Simulation summary

1. Y2ScN3 in P-3m1: r²SCAN Y RMS displacement per axis at 298 K 0.056 Å, Sc RMS displacement per axis at 298 K 0.069 Å, N RMS displacement per axis at 298 K 0.068 Å